Calculated properties

Compound & Symmetry & System & Theory & Result \\
\hline
HfTi3O8 & Cm & under 20 GPa & DFT (PBE) & maximum first-shell bond length around hafnium 2.471 Å; volume strain εV -12.41 % \\
HfZrO4 & Pc & -1.5% equibiaxial strain in (001) & DFT (PBEsol) & maximum first-shell bond length around hafnium 2.188 Å; relative change in the (001) interplanar spacing 1.042 % \\
Hf3TiS8 & P2/m & +0.75% equibiaxial strain in (001) & PBE+D3(BJ) & maximum first-shell bond length around hafnium 2.537 Å; relative change in the (001) interplanar spacing -0.292 % \\
Hf2TiVN4 & Cmmm & +2% equibiaxial strain in (001) & DFT (PBEsol) & maximum first-shell bond length around hafnium 2.217 Å; relative change in the (001) interplanar spacing -1.237 % \\
HfO2 & Pca21 & - & DFT (PBE) & maximum first-shell bond length around hafnium 2.278 Å \\
Hf2SnGeO8 & Immm & - & DFT (r2SCAN) & maximum first-shell bond length around hafnium 2.098 Å \\
Hf2NiCu & Amm2 & - & DFT (PBEsol) & maximum first-shell bond length around hafnium 2.735 Å \\
HfZr3O8 & C222 & +2.25% equibiaxial strain in (001) & DFT (PBE) & maximum first-shell bond length around hafnium 2.172 Å; relative change in the (001) interplanar spacing -2.816 % \\
Hf2ZrSnS8 & P2/m & +2.4% equibiaxial strain in (001) & PBE+D3(BJ) & maximum first-shell bond length around hafnium 2.573 Å; relative change in the (001) interplanar spacing -1.387 % \\
HfTi2NbSi8 & Amm2 & +1.5% equibiaxial strain in (001) & DFT (PBEsol) & maximum first-shell bond length around hafnium 2.881 Å; relative change in the (001) interplanar spacing -1.148 % \\
Hf3TiNb2N6 & C2/m & -3% [001] uniaxial strain & DFT (r2SCAN) & maximum first-shell bond length around hafnium 2.231 Å; mean strain normal to the load axis 0.822 % \\
HfNb3Si4 & Pm & +1.2% [100] uniaxial strain & DFT (PBE) & maximum first-shell bond length around hafnium 2.856 Å; mean strain normal to the load axis -0.346 % \\
HfTiSi2 & Pmc21 & +1.2% uniaxial strain along [100] & DFT (PBEsol) & maximum first-shell bond length around hafnium 2.828 Å; mean strain normal to the load axis -0.346 % \\
HfSSe & P21/m & +1.6% [001] uniaxial strain & PBE+D3(BJ) & maximum first-shell bond length around hafnium 2.674 Å; mean strain normal to the load axis -0.285 % \\
HfSn2SiO8 & Pmmm & -2% equibiaxial strain in (001) & DFT (r2SCAN) & maximum first-shell bond length around hafnium 2.019 Å; relative change in the (001) interplanar spacing 0.687 % \\
CaPbHf2O6 & Amm2 & under 10 GPa & DFT (r2SCAN) & maximum first-shell bond length around hafnium 2.090 Å; volume strain εV -5.934 % \\
HfTa2NbC4 & Cmmm & -3% [100] uniaxial strain & DFT (PBE) & maximum first-shell bond length around hafnium 2.284 Å; mean strain normal to the load axis 0.712 % \\
Hf3TiN4 & C2/m & +0.75% equibiaxial strain in (010) & DFT (PBE) & maximum first-shell bond length around hafnium 2.315 Å; relative change in the (010) interplanar spacing -0.494 % \\
HfSiO4 & Cmmm & - & DFT (PBE) & maximum first-shell bond length around hafnium 2.109 Å \\
Hf2TiS6 & C2/m & +2% biaxial strain in the (001) plane & r2SCAN+D3(BJ) & maximum first-shell bond length around hafnium 2.564 Å; relative change in the (001) interplanar spacing -0.895 % \\
HfGeSi4N8 & Pm & +2.25% [010] uniaxial strain & DFT (PBEsol) & maximum first-shell bond length around hafnium 2.036 Å; mean strain normal to the load axis -0.470 % \\
HfCl4 & P2/c & -1% uniaxial strain along [001] & PBE+D3(BJ) & maximum first-shell bond length around hafnium 2.649 Å; mean strain normal to the load axis 0.279 % \\
CaAl2HfO6 & Imm2 & under 12 GPa & DFT (PBEsol) & maximum first-shell bond length around hafnium 2.097 Å; volume strain εV -5.616 % \\
HfSnO4 & Cmmm & - & DFT (PBEsol) & maximum first-shell bond length around hafnium 2.080 Å \\